{"formula": "MgAg2SiSe4", "sg": "#121", "case": "+1.5% [001] uniaxial strain", "xc": "r²SCAN", "strain energy per atom [meV atom⁻¹]": 0.580, "uniaxial stress σ (positive in tension) [GPa]": 0.501}
{"formula": "LiAlSn2O6", "sg": "#146", "xc": "mBJ", "electron effective mass [m0]": 0.41}
{"formula": "Na2YBiTe4", "sg": "#10", "xc": "DSH", "calculated bandgap energy [eV]": 2.05}
{"formula": "Y2ZnIn", "sg": "Fm-3m", "case": "+1.5% biaxial strain in the (110) plane", "xc": "r²SCAN", "softest optical mode frequency at q = 0 (negative if unstable) [cm-1]": 98.97}
{"formula": "Zr2Pt2GaSb", "sg": "#122", "case": "+0.8% [110] uniaxial strain", "xc": "PBEsol", "strain energy per atom [meV atom⁻¹]": 0.702, "uniaxial stress σ (positive in tension) [GPa]": 1.387}
{"formula": "BaMgIn3", "sg": "#119", "xc": "AM05", "cell volume per atom [A^3/atom]": 28.7}
{"formula": "rock-salt InN", "sg": "Fm-3m", "case": "-2.4% biaxial strain in the (110) plane, other dimensions held", "xc": "PET-OMAD-S (machine-learned potential)", "softest optical mode frequency at q = 0 (negative if unstable) [cm-1]": 320.3}
{"formula": "MgNi2AuN", "sg": "#123", "xc": "r²SCAN", "cell volume per atom [A^3/atom]": 12.0}
{"formula": "Hf2ZrRh6Ga3", "sg": "Immm", "xc": "AM05", "remark": "doubtful: it includes the strain energy of another functional's geometry", "ΔH_mix relative to HfRh2Ga (I4/mmm) and ZrRh2Ga (I4/mmm) [meV atom⁻¹]": -0.184}
{"formula": "B2PAs", "sg": "#115", "case": "at 4 GPa", "xc": "PBEsol", "softest optical mode frequency at q = 0 (negative if unstable) [cm-1]": 244.0}
{"formula": "LaBiO4", "sg": "C2/c", "xc": "r²SCAN", "calculated minimum direct band gap [eV]": 1.504}
{"formula": "Na2Li2BaP2", "sg": "#166", "xc": "PBEsol", "calculated minimum direct band gap [eV]": 1.122}